Calculations on ordered AlP<sub>0.25</sub>As<sub>0.75</sub> (Pmm2) (uniaxial strain ∥ [001]: -4.5%) with GFN1-xTB (tight binding) yield a volume per atom of 21 Å³/atom. Calculations on CrPdNi4 (F-43m) with r²SCAN+SOC (remark: not the ground state) yield a theoretical E<sub>g</sub> of 0.0 eV. Calculations on ScSeO (Cmce) with r²SCAN+D3(BJ)-ATM yield a density of states N(E) averaged over approximately E<sub>F</sub> ± 0.4 eV of 0.157 states/eV per atom. With HSEsol, we obtain for Sr2NbO4 (I4/mmm) (+2% uniaxial strain along [110], other dimensions held) a lowest optical phonon frequency at Γ (imaginary shown as negative) of 78.05 cm-1. Calculations on HfSH2 (R3m) (on the lattice of HfSeH2) with mBEEF yield a theoretical E<sub>g</sub> of 0.8 eV. Calculations on CsMgSb (P4/nmm) with r²SCAN yield a volume per atom of 37 Å³/atom. Calculations on Ga<sub>3</sub>Ge<sub>2</sub>RuSc<sub>3</sub> (P-62m) with SevenNet-0 (machine-learned potential) yield a C<sub>44</sub> of 35.32 GPa, a Poisson's ratio from the Hill-averaged bulk and shear moduli of 0.373, a polycrystalline longitudinal sound velocity of 4.608 km s⁻¹, an aggregate shear-wave velocity V<sub>S</sub> of 2.072 km s⁻¹ and a Θ<sub>D</sub> (elastic) of 268.9 K. Calculations on Zr2N (Pnnm) with SevenNet-0 (machine-learned potential) yield a ΔE (vs. P42/mnm phase) of -19.21 meV/atom. With r²SCAN, we obtain for Ruddlesden-Popper F<sub>7</sub>K<sub>3</sub>Zn<sub>2</sub> a ΔH<sub>f</sub> of -2.9 eV atom⁻¹. Calculations on LaMoO<sub>6</sub>Ra<sub>2</sub> (Fm-3m) with r²SCAN yield a lowest optical phonon frequency at Γ (imaginary shown as negative) of 35.58 cm-1. With PBEsol, we obtain for KRb₂YI₆ (#148) an orientationally averaged effective hole mass (harmonic average) of 0.840 m0, a Voigt–Reuss–Hill shear modulus of 3.02 GPa, a Young's modulus E in the Hill approximation of 8.22 GPa, a C<sub>11</sub> of 17.42 GPa, a C<sub>12</sub> of 10.22 GPa and a C<sub>13</sub> of 7.11 GPa. With HSE06, we obtain for Ir2Si3 (P-3m1) a volume per atom of 14 Å³/atom.